Calculated properties

Experimentally, GaAs (cubic, F-43m) has an electron affinity of 4.07 eV. Within HSE06@PBE, the (10-10) surface of wurtzite GaAs (P63mc) (13.8 Å film) is found to have an electron affinity of 3.70 eV.
Within PBE+D3(BJ), a nanosheet of VPt3Se8 (P-3m1, no. 164) (1 layer thick) is found to have a net spin moment of 0.08 μB per atom.
In4AsP2N (P-42m, no. 111) was studied in PBEsol, where its crystallographic density D_x equals 5.459 g/cm³, its average nearest-neighbor distance equals 2.360 Å, its a equals 5.710 Å, its unit cell dimension c equals 5.693 Å, its mean nearest-neighbour (NN) distance of phosphorus for a coordination number of 4 equals 2.538 Å and its mean nearest-neighbour (NN) distance of nitrogen for a coordination number of 4 equals 2.242 Å.
Within PBE+D3(BJ), a nanosheet of ZrSe3 (P21/m, no. 11) (2-layer-thick film) (remark: doubtful: differences from other cells or methods may come from unequal k-meshes, smearings or other settings) is found to have an average nearest-neighbor distance of 2.568 Å.
Within PBE, a substitutional N impurity at the S site (NS) (next to 3 W) in NbWS4 (P-6m2, no. 187) (on 1 of 16 sublattice sites) (remark: doubtful: it includes the strain energy of another functional's geometry) is found to have a substitutional energy of 1.57 eV.
Within PBEsol, ordered Sn1.5Si1.5N4 (Pm, no. 6) is found to have a volume per atom of 13.2 Å³ per atom.
A neutral N vacancy defect (VN) (site 1 of 4) in ordered In0.25Ga0.75N (P3m1, no. 156) (32-site supercell) was studied in PBE, where its mean radial shift ⟨Δr⟩ of the defect's first neighbours (negative if inward) equals -0.066 Å and its largest atomic shift in the host crystal equals 0.157 Å.
A neutral Si-on-C antisite defect (SiC) in 2H-SiC (36-atom cell, C-rich growth conditions) was studied in PBE (remark: doubtful: it includes the strain energy of another functional's geometry), where its formation enthalpy equals 5.02 eV.